[r2SCAN] amorphous In-Zn oxide (In:Zn = 1:5), O atom (bonded to 1 In and 3 Zn; 3.85 Å from the defect) at an O vacancy holding one H (charge +1; as H on metal; the missing O was bonded to 4 Zn; nearest metals Zn at 1.8 Å, Zn at 1.8 Å, Zn at 2.4 Å, Zn at 2.9 Å and Zn at 3.1 Å) (remark: not checked against measurements; a learned potential made the glass; without the cell's charged background, about 0.2 eV higher per unit of positive charge; with the core hole its sign may differ): initial-state O 1s binding-energy shift (relative to its element's mean in the defect-free film) = -0.57 eV, initial-state O 1s binding-energy shift (relative to the same atom without the defect) = 0.03 eV
[HSE06] β-Si3N4 (space group P63/m), Re on Si's site, net spin 1 μB at charge -2 and 0 μB at charge -3 (remark: one charge is never the lowest (negative U); such barriers missed their lab check, and real ones can be far lower): classical capture barrier from the configuration-coordinate curves (electron capture at charge -2) = 0.75 eV, Marcus capture barrier (electron capture at charge -2) = 0.36 eV, Marcus capture barrier (hole capture at charge -3) = 2.20 eV
[rev-vdW-DF2//r2SCAN+rVV10] bare Mo(110) surface, reaction Hf(NMe2)4 → Hf(NMe2)3* + NMe2* (Hf(NMe2)4 = tetrakis(dimethylamido)hafnium) at a full inhibitor layer of (dimethylamino)trimethylsilane (bound by SiMe3(NMe2) → SiC5H14N* + ½ H2; 2.0 per nm²), supercell area of 1.54 nm² (remark: not checked against measurements; the inhibitors move aside, over an unknown barrier): transition-state energy (relative to the separated reactants) = 1.00 eV, activation barrier (from the adsorbed state) = 1.50 eV, shift of the transition-state energy by the inhibitor (inhibited less uninhibited surface, each at its best site) = 3.74 eV, reaction energy (from the separated reactants to the adsorbed products) = 0.74 eV
[PBE0-D3(BJ)//ωB97X-D3(BJ)] the gas-phase dissociative ionization e⁻ + GaCl3(thf) → GaCl2(thf)⁺ + Cl + 2 e⁻, thf: tetrahydrofuran (remark: not checked against measurements): thermochemical threshold energy at 0 K = 10.75 eV
[transition-state theory on rev-vdW-DF2//r2SCAN+rVV10] bare W(110), tetrakis(dimethylamido)hafnium adsorbed on a full inhibitor layer of hexanethiol (bound by HexSH → C6H13S* + ½ H2; 6.1 per nm²), less one molecule per cell,, 1.48 nm² cell (remark: not checked against measurements; the reference layer relaxed to a lower form; with estimated vibrations): log10 of the rate constant of molecular desorption in s⁻¹ (150 °C) = 12.4
[DD-PBE0 on HSE06 geometries] 4H-SiC (space group P63mc), vacancy of C, 4H polytype, charge -1, spin 1/2, on the quasi-cubic site of C, about Cs symmetry, nucleus: Si with 3 C at 1.88 to 1.93 Å, with the most spin, mean of 2 alike: net spin on the atom (in its Voronoi cell) = 0.225 electrons
[r2SCAN-D4//ωB97X-D3(BJ)] OsF + O⁺ + 2e⁻ channel in the electron ionization of gas-phase OsOF (remark: not checked against measurements; includes a large, rough spin-orbit shift): thermochemical threshold energy at 0 K = 19.64 eV
[r2SCAN] a-In–Ga–Zn–O with cation ratio In:Ga:Zn = 3:1:2, In atom (bonded to 6 O; 3.03 Å from the defect) at interstitial H (charge +1; as a hydroxyl; nearest metals Zn at 2.2 Å, Ga at 2.5 Å, Ga at 2.8 Å, Zn at 2.8 Å and In at 3.0 Å) (remark: not checked against measurements; a learned potential made the glass; without the cell's charged background, about 0.2 eV higher per unit of positive charge; with the core hole its sign may differ): initial-state In 1s binding-energy shift (relative to its element's mean in the defect-free film) = -0.17 eV, initial-state In 1s binding-energy shift (relative to the same atom without the defect) = 0.22 eV
[ωB97X-D3(BJ)] gaseous GaH(NEtMe)⁺, singlet, cation of: (ethylmethylamido)hydridogallium: Hirshfeld charge on the Ga atom = 0.77 e, Hirshfeld charge on the lone H on the central Ga = 0.00 e, Hirshfeld charge on the ethylmethylamido ligand = 0.24 e
[r2SCAN] amorphous In-Ga-O with In:Ga = 1:1, In atom (bonded to 5 O and 1 H; to 6 O without the defect; 1.97 Å from the defect) at an O vacancy holding two H (charge 0; as two H on metals; the missing O was bonded to 1 In and 2 Ga; nearest metals Ga at 1.8 Å, In at 2.1 Å, Ga at 2.9 Å, Ga at 3.0 Å and Ga at 3.3 Å) (remark: such values missed their lab check, which had only other elements; a learned potential made the glass; includes a lasting rearrangement of the glass; the sign means little, as η is near 1): quadrupole coupling C_Q of ¹¹⁵In = -206 MHz, field-gradient asymmetry η = 0.98
[PBE0-D3(BJ)//ωB97X-D3(BJ)] bimolecular gas-phase exchange Ga(CH3)3 + TiCl4 → Ga(CH3)2Cl + Ti(CH3)Cl3 (remark: not checked against measurements): reaction enthalpy at 298 K = 4.2 kJ/mol
[r2SCAN] amorphous In-Ga-O with In:Ga = 1:5, O atom (bonded to 1 In and 2 Ga; 2.55 Å from the defect) at an O vacancy holding two H (charge +2; as one H on metal and a hydroxyl; the missing O was bonded to 1 In and 3 Ga; nearest metals Ga at 1.9 Å, Ga at 2.2 Å, Ga at 2.3 Å, In at 2.5 Å and Ga at 3.6 Å) (remark: such values missed their lab check; a learned potential made the glass): quadrupole coupling C_Q of ¹⁷O = 5.32 MHz, field-gradient asymmetry η = 0.21
[HSE06 on r2SCAN geometries] low-density amorphous InGaZnO4 (4.75 g/cm³), O atom (bonded to 2 In and 1 Ga; 3.35 Å from the defect) at an O vacancy (charge 0; the missing O was bonded to 3 In; nearest metals In at 1.9 Å, In at 2.1 Å, In at 2.4 Å, Ga at 3.3 Å and Ga at 3.6 Å) (remark: such values missed their lab check; a learned potential made the glass): quadrupole coupling C_Q of ¹⁷O = 5.29 MHz
[scalar-relativistic MP2] Tc + Hf system (two neutral atoms in free space), energies in the center-of-mass system, collision at zero impact parameter, lowest state found (remark: not checked against measurements; lacks spin-orbit coupling, which matters here; less sure, as one determinant describes the pair poorly; far from CCSD(T), as second order isn't enough): distance of closest approach (at 1 eV) = 1.586 Å, distance of closest approach (at 3 eV) = 1.552 Å, distance of closest approach (at 10 eV) = 1.471 Å, distance of closest approach (at 30 eV) = 1.334 Å
[HSE06-D3(BJ)//r2SCAN+rVV10] SiOCH model surface of methylated a-SiO2 (2.8 Si-CH3/nm², 1.4 OH/nm²), reaction [C5H9O2]* + Ru(EtCp)2 → EtCp* + [C5H9O2]Ru(EtCp) (Ru(EtCp)2 = bis(ethylcyclopentadienyl)ruthenium) at a full inhibitor layer of pivalic acid (bound by tBuCOOH + OH* → C5H9O2* + H2O; 0.7 per nm²), supercell area of 1.45 nm² (remark: not checked against measurements; one patch of a glass that a learned potential made; the slab may have a lower form): reaction energy (from the separated reactants to the separated products) = 2.89 eV
[ωB97M-V//ωB97X-D3(BJ)] gas-phase dissociative ionization e⁻ + GeHMe2Cl → GeMe2Cl⁺ + H + 2 e⁻ (remark: not checked against measurements): thermochemical threshold energy at 0 K = 10.40 eV